Simulation summary

r2SCAN meta-GGA gives La3LuCo4Sn2 in Amm2 (at 4.5 GPa) (remark: doubtful: it relaxed to a cell whose proportions differ from the given one's by over 8%) a magnetization M of 0.35 Bohr magnetons per atom.
r2SCAN meta-GGA gives NpRu2Ge2 in I4/mmm a magnetization M of 0.79 Bohr magnetons per atom.
GGA-PBEsol gives CuZn2P2O8 in P-1 a magnetization M of 0.08 Bohr magnetons per atom.
r2SCAN meta-GGA gives tetragonal PtNi₈ in I4/mmm, #139 a magnetization M of 0.71 Bohr magnetons per atom.
rMGGAC gives cubic Co₇Pt in Fm3̄m, #225 a magnetization M of 1.72 Bohr magnetons per atom.
v2-sregTM predicts that monoclinic MnPt₃Co₂ in Pm, #6 (using the MnFe₃Co₂ cell parameters) has a magnetization M of 0.73 Bohr magnetons per atom.
r2SCAN meta-GGA predicts that monoclinic MnFe₂PtNi₂ in C2/m, #12 has a magnetization M of 1.92 Bohr magnetons per atom.
As measured, unstrained TiCo2Sn (L2_1 Heusler, Fm-3m) has a saturation moment per atom of 0.5 μB. rSCAN predicts that Heusler TiCo2Sn in Fm-3m (+3% biaxial strain in the (110) plane) has a magnetization M of 0.50 Bohr magnetons per atom.